At the strained cells' levels (r2SCAN, without spin-orbit coupling) level, CdI2-type NiO₂ (temperature: 600, bands: hse06, carriers: electrons, doping: 19) shows an electrons' deformation potential of 2.3 eV.
According to strained cells' levels (r2SCAN, without spin-orbit coupling), NaLi2Bi (space group Fm-3m) (temperature: 300, bands: hse06, carriers: electrons, doping: 19) has an electrons' deformation potential of 1.7 eV.
At the strained cells' levels (r2SCAN, without spin-orbit coupling) level, tetragonal CsInTe₂ (space group No. 122) (temperature: 300, bands: hse06, carriers: electrons, doping: 19) shows an electrons' deformation potential of 2.6 eV.
At the strained cells' levels (r2SCAN, without spin-orbit coupling) level, tetragonal CuAu₂TaTe₄ (space group No. 112) shows an electrons' deformation potential of 2.2 eV.
According to strained cells' levels (r2SCAN, without spin-orbit coupling), tetragonal ordered Hg₀.₇₅Zn₀.₂₅S (space group No. 121) (temperature: 600, bands: hse06, carriers: electrons, doping: 19) has an electrons' deformation potential of 4.9 eV.
At the strained cells' levels (r2SCAN, without spin-orbit coupling) level, monoclinic Te₂Se (space group No. 5) (temperature: 900, bands: hse06, carriers: electrons, doping: 19) shows an electrons' deformation potential of 2.4 eV.
At the strained cells' levels (r2SCAN, without spin-orbit coupling) level, tetragonal Ra₂SiSb₄ (space group No. 122) (temperature: 300, bands: hse06, carriers: electrons, doping: 19) shows an electrons' deformation potential of 1.5 eV.
At the strained cells' levels (r2SCAN, without spin-orbit coupling) level, tetragonal ZnAl₂GeSb₄ (space group No. 121) (temperature: 600, bands: hse06, carriers: electrons, doping: 19) shows an electrons' deformation potential of 2.3 eV.